First-principles data

crystal; space group; case; functional; remark; result
conversion of adsorbed NH₃ to adsorbed NH₂ plus adsorbed hydrogen on Ru(101̄5) covered beforehand by 1.2 DMPD per nm²; -; 1.69 nm² cell, dmpd: 2,4-dimethylpentadienyl; r²SCAN+rVV10//rev-vdW-DF2; "the same calculation in rev-vdW-DF2 missed its lab check on clean surfaces' barriers; any barrier to entering the layer is left out"; transition-state energy relative to the gas-phase reactant -0.43 eV
a shorted capacitor of tetragonal (P4mm) PbZr0.5Ti0.5O3 (001) between TiC(001) electrodes; -; 16 cation planes thick, ending in (Zr,Ti)O2 below and PbO above, ordered alloy, rock-salt TiC strained to fit the film, abrupt single-domain model, polarized toward the top interface; PBEsol on r²SCAN+rVV10 geometries; "the same calculation in HSE06 missed its lab check; the electrode is strained by up to 7.7%; carriers spilled into the film in r2SCAN+rVV10, so barriers and fields reflect a pinned band edge, not the interface"; "conduction-band offset from the electrode Fermi level (P away from the interface) 0.78 eV; electron barrier height for polarization directed toward the interface -0.20 eV; hole Schottky barrier height with polarization pointing away from the interface 1.63 eV; depth of the valence-band maximum below the electrode Fermi level (P toward the interface) 2.61 eV"
Al(C2H5)F2 adsorbed on Al-terminated Ni2Al3(10-11); -; -; rev-vdW-DF2; this method missed its lab check; "adsorption energy E_ads (negative = bound) -2.36 eV; ΔE_f [Al(s), CH₄(g), HF(g), H₂(g) reference] -3.61 eV"
the aqueous cleavage of the Ge-Ge bond of GeH3-GeH3 (a cluster model of germanium) by F⁻ with NH4⁺; -; 3 further explicit waters, etchant at 1 mol/L, its parts already together, direct path with no adduct; ωB97M-V/C-PCM//B3LYP-D4; "this method missed its lab check; the change with temperature is unreliable; ωB97M-V's barriers for Ge and SiGe are far above those from measured etch rates"; log10 of the Eyring rate constant per bond (s⁻¹) at 80 °C and 1 M preassociated etchant -9.7
orthorhombic ZrSi₂ (zirconium disilicide); Cmcm, No. 63; vacancy-mediated Fe diffusion, Zr-site substitution with a V_Zr partner, c < a < b setting; optB86b-vdW on r²SCAN geometries; "the same calculation in r2SCAN missed its lab check; may not be converged with the cell's size"; diffusion activation energy at constant vacancy concentration 2.80 eV
cubic Si (silicon); Fd3̄m, No. 227; Be interstitial at the 30° Shockley partial dislocation, Burgers vector 1/6⟨112⟩, line along ⟨110⟩, glide plane (111), core structure: glide set, with its core atoms paired along the line, one defect per 15.4 Å of line; HSE06 on r²SCAN geometries; the same calculation in r2SCAN missed its lab check; "segregation energy to the dislocation with E_F at VBM + 0.16 eV, sign chosen so that positive means attraction 0.48 eV; segregation energy to the dislocation with E_F at VBM + 1.11 eV, sign chosen so that positive means attraction 1.28 eV"
freestanding (001)-oriented monoclinic Hf₀.₅Zr₀.₅O₂ (P21/c) thin film with a thickness of 6 cation layers; -; Hf and Zr alternating by plane, 2×1 in-plane cell, bare surfaces, substitutional Nd on Hf (2) and O vacancies (1) per 53 Å² cell, dopants in the outermost cation layer at the face with the lower undoped vacuum level; LDA on r²SCAN+rVV10 geometries; "not checked against measurements; includes a lasting rearrangement of the host"; "solution energy of Nd taking up hexagonal Nd₂O₃ and giving off monoclinic HfO₂ -0.689 eV per Nd; change in vacuum level difference upon doping (initially higher-E_vac face minus initially lower-E_vac face) 1.37 eV"
zinc-blende gallium arsenide; F4̄3m, No. 216; Hᵢ-V_Ga associate, charge -2, C3v symmetry, local vibrational mode: the highest of 2, mainly a stretch of As-H; r2SCAN; -; "proportion of the vibrational mode's kinetic energy localised on the hydrogen of the defect 0.99; angle of the mode eigenvector to a ⟨111⟩ axis at the defect's hydrogen atom 0 deg"
cubic LiF (lithium fluoride); Fm3̄m, No. 225; under uniaxial tension along [111], all other stress components relaxed; r2SCAN; past the first instability in r2SCAN; "bond distance r_Li–F (bond with the largest elongation, ε_tensile = 32.5%) 2.242 Å; bond distance r_Li–F (bond with the largest elongation, ε_tensile = 35%) 2.266 Å; bond distance r_Li–F (bond with the largest elongation, ε_tensile = 37.5%) 2.291 Å; bond distance r_Li–F (bond with the largest elongation, ε_tensile = 40%) 2.317 Å; bond distance r_Li–F (bond with the largest elongation, ε_tensile = 42.5%) 2.343 Å; bond distance r_Li–F (bond with the largest elongation, ε_tensile = 45%) 2.371 Å"
hydroxylated wurtzite ZnO(0001) with a bridging OH density of 5.6 × 10¹⁴ cm⁻²; -; "surface O atom (bonded to H and Zn, and to Zn of the adsorbate; donating an H bond to O; 0.7 Å above the adsorbate-free surface's top heavy atom) beside the adsorbed product of the step O-ZnMe* + H2O → O-Zn(OH)* + CH4 (earlier: ZnMe2 binds at O-H and loses Me as CH4), adsorbate coverage of 0.92 per nm²"; r²SCAN ΔSCF on r²SCAN+rVV10 geometries; "its lab check passed, but had no case like this; the slab has an unscreened polarization field; the product may have lower forms"; final-state contribution to the O 1s core-level shift relative to the substrate peak 1.09 eV
β-Ga2O3; C2/m; S on O's site next to a vacancy of Ga, on the Ga site with 4 O neighbours at a mean 1.84 Å and the O site with 3 Ga neighbours at a mean 1.87 Å, net spin 0 μB at charge +1 and 1 μB at charge 0; HISS; "one charge is never the lowest (negative U); the same atoms are lower as another defect; a lower electronic state was found; it has rearranged away from the named sites; the host also self-traps holes; from an extrapolated curve; such barriers missed their lab check, and real ones can be far lower"; Marcus-theory energy barrier to hole capture, initial charge 0 0.15 eV
hydroxylated α-Al2O3(0001), with 15.3 bridging OH per nm²; -; "band of the bend of OH bonded to two Al (mixed with the symmetric N-C stretch of CH3 bonded to N; rock of CH3 bonded to N; the higher in wavenumber of 2 such; one mode per cell) at the reacting site after the step O-H* + SiMe2(NMe2)2 → O-SiMe2(NMe2)* + HNMe2, 1.4 nm² cell"; r²SCAN+rVV10; "such values missed their lab check in r2SCAN+rVV10; the product may have lower forms"; wave number (harmonic) 1010 cm-1
a-In-Ga-O (cation ratio In:Ga = 1:5); -; O atom (neighbours Ga at 1.78 Å (which has 4 O), Ga at 1.78 Å (4 O)), defect-free quenched configuration #6, spectral broadening 1 eV, measured ZnO peak used as the energy calibration standard; LAK with a full core hole on r²SCAN geometries; "not checked against measurements; a learned potential made the glass"; "O K-edge absorption cross section at the 1st of 4 peaks 0.89 Mb; maximum cross-section σ_max of O K-edge absorption peak 2 of 4 0.85 Mb; O K-edge NEXAFS cross section at the 3rd of 4 maxima 0.81 Mb; oxygen K-edge X-ray absorption cross section at peak 4 of 4 0.49 Mb"
a-In-Zn-O (cation ratio In:Zn = 5:1); -; Zn atom (bonded to 4 O at 1.89 to 2.02 Å), non-defective cell, melt-quench realization 5; r2SCAN; "such values missed their lab check; a learned potential made the glass"; "⁶⁷Zn quadrupole coupling constant (C_Q) -23.2 MHz; asymmetry parameter of the nuclear quadrupole interaction 0.36"
A-lanthanum oxide; -; Hf_La-Hf_La associate, charge +1, spin 1/2, about C1 symmetry, nucleus: Hf with 5 O at 2.02 to 2.12 Å, part of the defect and with the most spin; PBEsol on HSE06 geometries; this charge is never the stable one; atomic spin population (Voronoi partitioning) 0.112 electrons
gaseous Ga(OH)2; -; name: dihydroxogallium; binary-encounter-Bethe (BEB) theory on Hartree-Fock orbitals with an ωB97M-V threshold; this method missed its lab check; peak electron-impact TICS 6.36 Å²
pre-reactive complex of the abstraction NbF₅ + GeH₃ → NbF₄ + GeH₃F in the gas phase; -; multiplicity = 2; ωB97M-V//ωB97X-D3(BJ); not checked against measurements; enthalpy minus the summed enthalpies of the isolated reactants, all at 298 K -12.0 kJ/mol
near-interface O vacancy in a-Al₂O₃/β-Ga₂O₃(2̄01); -; z = 1.1 Å into a-Al₂O₃ (z = 0 at interface 1), bonding neighbors: 3 Al; HSE06; "one site in one model; a metastable level; this method missed its lab check"; "Fermi-level position of the +1/0 charge-state crossover above the β-Ga₂O₃ VBM 3.32 eV; transition level below conduction band of β-Ga2O3 (+1/0) 0.88 eV; (+1/0) charge transition level above the a-Al₂O₃ VBM 2.64 eV; energy from the +1/0 transition level up to the amorphous Al₂O₃ CBM 2.80 eV"
the reaction CH3C(CH2)(CH3)NH2* → CH3C(CH2)2NH2* + H* on Pt(111); -; -; r²SCAN+rVV10//rev-vdW-DF2; not checked against measurements; surface reaction energy ΔE, each adsorbate in its own cell -0.47 eV
first transition state in the aqueous cleavage of the Zn-O bond of Zn(OH)(H2O)2-OSn(OH)3 (a cluster model of an oxide of In, Ga, Zn or Sn, such as IGZO or ITO) by oxalic acid; -; "3 further explicit waters, etchant at 1 mol/L, a path on which the metal first binds the new group; at this point: Zn-O forms"; B3LYP-D4/C-PCM; -; "imag. freq. (abs. value) 66 cm-1; forming Zn–O bond distance 2.541 Å; angle θ between the incipient bond and the bond to the leaving group (LG) 84 deg"
O_C with additional H in the near-interface region of SiO₂/4H-SiC(112̄0); -; 2.5 Å on the 4H-SiC side of interface 1; HSE06; "one site in one model; one charge is only metastable; includes a wider rearrangement of the stack; this method missed its lab check"; Fermi level above the 4H-SiC VBM at which charge states +2 and +1 have equal formation energy -0.24 eV
cubic Zn₄SeS₃; P4̄3m, No. 215; W_Zn defect, atomically ordered alloy; DD-RSH-CAM; "spin-orbit coupling matters here, and is left out; less sure for a partly filled d or f shell; a charge may not be stable"; "trap level E_t − E_v (3+/2+) 0.03 eV; trap depth E_c − E_t (3+/2+) 3.67 eV; trap level E_t − E_v (1-/2-) 3.70 eV; trap depth E_c − E_t (1-/2-) 0.00 eV"
gaseous InMe(NH2)2; -; name: diamido(methyl)indium; binary-encounter-Bethe (BEB) theory on Hartree-Fock orbitals with an ωB97M-V threshold; this method missed its lab check; peak electron-impact TICS 12.3 Å²
a-In-Zn-O (cation ratio In:Zn = 2:1); -; "O atom (bonded to 3 In and 1 Zn; 3.01 Å from the defect) at an O vacancy (charge +2; the missing O was bonded to 3 In and 1 Zn; nearest metals Zn at 2.0 Å, In at 2.4 Å, In at 2.5 Å, In at 2.6 Å and In at 3.3 Å)"; r2SCAN; "not checked against measurements; a learned potential made the glass; without the cell's charged background, about 0.2 eV higher per unit of positive charge; with the core hole its sign may differ"; "initial-state ΔBE(O 1s) vs. the O mean in the defect-free film 0.60 eV; initial-state O 1s core-level binding energy shift relative to the same atom in the defect-free structure 0.55 eV"